Simulation summary

formula & case & functional & remark & result \\
\hline
hydroxylated α-cristobalite SiO2(101) (single silanols, 4.9 OH/nm²) & surface O atom (bonded to Si, and to Ta of the adsorbate; 0.3 Å below the adsorbate-free surface's top heavy atom) beside the adsorbed product of the step Ta-O-H* + HfCl4 → Ta-O-HfCl3* + HCl (earlier: TaCl5 binds at O-H and loses Cl as HCl, then H2O replaces the grafted group's Cl with OH, releasing HCl (four times)), coverage 0.61 per nm² & r2SCAN ΔSCF on r2SCAN+rVV10 geometries & its lab check passed, but had no case like this; the product may have lower forms & O 1s BE (vs. E_vac of the adsorbate-free surface, one-point calibration to experiment) 537.28 eV; binding energy offset of the oxygen 1s photoemission peak from the substrate's own peak -0.69 eV; initial-state component of the O 1s binding energy shift with respect to the substrate line -0.01 eV; final-state component of the O 1s CLS (referenced to the substrate line) -0.68 eV \\
hydroxylated monoclinic HfO2(001), with 7.6 bridging OH per nm² & surface O atom (bonded to 2 Hf, and to Hf of the adsorbate; 0.6 Å below the adsorbate-free surface's top heavy atom; one of 2 alike) beside the adsorbed product of the step O-H* + Hf(NEtMe)4 → O-Hf(NEtMe)3* + HNEtMe, coverage 0.95 per nm² & PBEsol ΔSCF on r2SCAN+rVV10 geometries & its lab check passed, but had no case like this; the product may have lower forms & O 1s BE (vs. E_vac of the adsorbate-free surface, one-point calibration to experiment) 534.95 eV; binding energy offset of the oxygen 1s photoemission peak from the substrate's own peak -0.46 eV \\
Al2O3 (amorphous, 7.2 surface OH per nm²) & surface O atom (bonded to H and 2 Al; donating an H bond to Cl; 2.5 Å below the adsorbate-free surface's top heavy atom) beside intact adsorbed HfCl4, coverage 0.90 per nm² & PBEsol ΔSCF on r2SCAN+rVV10 geometries & its lab check passed, but had no case like this; one small patch, and a learned potential made the glass; the surface is metastable, as it has a lower form; a bond of the surface opens & O 1s BE (vs. E_vac of the adsorbate-free surface, one-point calibration to experiment) 538.12 eV; binding energy offset of the oxygen 1s photoemission peak from the substrate's own peak 2.08 eV \\